Crystal; Symmetry; System; measured; Method; Result
orthorhombic TiMn₂Pt₃Sb₃; Imm2; -; -; r2SCAN+rVV10; "density 10.29 g/cm³; energy above competing phases -17 meV/atom; cohesive energy 4.98 eV/atom; states at Fermi level 0.20 per eV per atom"
TlBa2O3F; P4/nmm; -; -; r²SCAN; magnetic moment 0.00 μB per atom
trigonal YFeBr; P3̄m1; -; -; PBEsol+DMFT at 600 K; magnetic ions' share of the states at the poorer edge of the gap by DMFT, taken as 0 if there is no gap or a wide band sets it 0.0 %
rhombohedral potassium hexafluororuthenate(V) (KRuF₆); R3̄; -; -; r²SCAN; magnetic moment 0.00 μB per atom
monoclinic CoTcO₄; C2/m; -; -; r2SCAN+U; bulk modulus 182 GPa
cubic TiPtZn₂; F4̄3m; -; -; r²SCAN; magnetic moment 0.00 μB per atom
tetragonal Tl₄TaS₄Br; I4̄; -; -; rev-vdW-DF2; volume 32.0 Å³ per atom
tetragonal LaRu₂Si₂; I4/mmm; -; -; GGA-PBE; "density 7.34 g/cm³; energy above competing phases -148 meV/atom; cohesive energy 6.24 eV/atom; states at Fermi level 0.42 per eV per atom"
orthorhombic KAuSe; Cmcm; -; -; HSE; calculated band gap 2.80 eV
SrCrO4; P6222; -; SrCrO4 (monoclinic, P21/c): formation enthalpy = -1435 kJ/mol; r2SCAN+U; formation energy -2.45 eV per atom
tetragonal BaBe₂N₂; I4/mcm; -; -; G₀W₀@r2SCAN, before the exciton; calculated band gap by G0W0, before the exciton 2.71 eV
tetragonal Nb₂CoB₂; P4/mbm; double counting: fixed, kelvin: 600; -; PBEsol+DMFT at 600 K with a fixed double counting; magnetic ions' share of the states at the poorer edge of the gap by DMFT, taken as 0 if there is no gap or a wide band sets it 0.0 %
triclinic lithium cadmium borate (LiCdBO₃); P1̄; -; -; GGA-PBE; calculated band gap 2.46 eV
β-KFeSiO₄; -; bands: r2scan; -; constrained RPA (on r2SCAN's bands without spin); "repulsion U in the frontier d bands by constrained RPA 5.0 eV; Hund's coupling J in the frontier d bands by constrained RPA 0.44 eV; ratio U/W of the frontier d bands by constrained RPA 2.78; ratio of the cost of moving an electron between two ions to its orbitals' spread by hopping 9.91"
Sr2CuO3; Immm; -; -; r²SCAN; magnetic moment 0.00 μB per atom
orthorhombic sodium lanthanum oxide (NaLaO₂); Pmmn; -; -; r²SCAN; formation energy -2.86 eV per atom